[transition-state theory on optB88-vdW//r²SCAN+rVV10] clean W(110), reaction Si(OH)(OtBu)3 → Si(OtBu)3* + OH* (Si(OH)(OtBu)3 = tris(tert-butoxy)(hydroxy)silane) at a full inhibitor layer of aniline (bound by aniline → C6H6N* + ½ H2; 2.7 per nm²), cell footprint 1.48 nm², gas pressure set to 10 Pa (remark: not checked against measurements; from a constrained structure, not a true saddle; with estimated vibrations): log10 of the rate constant of the reaction from the adsorbed state in s⁻¹ (250 °C) = -3.7
[optB88-vdW//r²SCAN+rVV10] clean Cu(111), reaction Cu-[C4H11Si]* + HfCl4 → Cu-HfCl3* + [C4H11Si]Cl at a full inhibitor layer of butylsilane (bound by SiH3(nBu) → SiC4H11* + ½ H2; 6.1 per nm²), less one molecule per cell,, 1.48 nm² of surface per supercell (remark: not checked against measurements; from a constrained structure, not a true saddle): transition-state energy (relative to the separated reactants) = 1.96 eV, activation barrier (from the adsorbed state) = 2.60 eV
[rev-vdW-DF2//r²SCAN+rVV10] clean Ru(0001), tricarbonyl(trimethylenemethane)ruthenium adsorbed on a full inhibitor layer of diethyl sulfide (bound by Et2S → C2H5S* + C2H5*; 2.5 per nm²), 1.57 nm² of surface per supercell (remark: not checked against measurements): molecular adsorption energy (negative if bound) = -0.59 eV
[transition-state theory on HSE06-D3(BJ)//r²SCAN+rVV10] amorphous HfO2 surface with an OH density of 6.7 nm⁻², reaction HfCl4 → HfCl3* + Cl* at a full inhibitor layer of HCOOH (bound by HCOOH + OH* → CHO2* + H2O; 6.7 per nm²), cell footprint 1.19 nm², gas pressure set to 10 Pa (remark: not checked against measurements; from a constrained structure, not a true saddle; one patch of a glass that a learned potential made; other bonds change too; the product can fall back, so it assumes a further step that takes 1 s; with estimated vibrations): log10 of the net rate per site in s⁻¹, ignoring competing reactions (150 °C) = -14.9, log10 of the net rate per site in s⁻¹, ignoring competing reactions (250 °C) = -14.4, log10 of the net rate per site in s⁻¹, ignoring competing reactions (350 °C) = -14.2
[transition-state theory on r²SCAN+rVV10] bare TiN(100), bis(acetylacetonato)dioxomolybdenum adsorbed on a full inhibitor layer of butanethiol (bound by BuSH → C4H9S* + ½ H2; 5.6 per nm²), less one molecule per cell,, 1.78 nm² cell, gas at 10 Pa (remark: not checked against measurements; its electronic state is in doubt; the reference layer relaxed to a lower form; with estimated vibrations): log10 of the equilibrium fractional coverage by the intact molecule, ignoring reactions (250 °C) = -9.3
[transition-state theory on rev-vdW-DF2//r²SCAN+rVV10] amorphous SiO2 surface with an OH density of 4.1 nm⁻², Mo(CO)6 adsorbed on a full inhibitor layer of (dimethylamino)dimethyl(octyl)silane (bound by SiMe2(nOct)(NMe2) + H* → SiC10H23* + C2H7N; 2.8 per nm²), 1.45 nm² of surface per supercell (remark: not checked against measurements; one patch of a glass that a learned potential made; the slab has a lower form; with estimated vibrations): Arrhenius activation energy of molecular desorption (250 °C) = 0.54 eV, log10 of the rate constant of molecular desorption in s⁻¹ (150 °C) = 9.9, log10 of the rate constant of molecular desorption in s⁻¹ (250 °C) = 11.2, log10 of the rate constant of molecular desorption in s⁻¹ (350 °C) = 12.0